First-principles data

r²SCAN run on ScPdGe (scandium palladium germanide) in P6̄m2 finished: mean interband ε2 from 800 to 2500 nm = 16
HSE run on Y₆CdSi₂S₁₄ in P3 finished: computed band gap = 2.95 eV